{"formula": "VNbS₂Se₂", "sg": "P3m1", "xc": "PBE+D3(BJ)", "volumetric mass density [g/cc]": 5.345, "mean nearest-neighbour distance [Å]": 2.451, "cell parameter a [Å]": 3.295, "c [Å]": 12.09, "mean V-site bond distance (CN = 6) [Å]": 2.436}
{"formula": "Zr₄HfC₂N₃", "sg": "I4/mmm", "xc": "DFT (r2SCAN)", "volumetric mass density [g/cc]": 8.195, "mean nearest-neighbour distance [Å]": 2.303, "cell parameter a [Å]": 3.270, "c [Å]": 23.10, "mean Hf-site bond distance (CN = 6) [Å]": 2.306}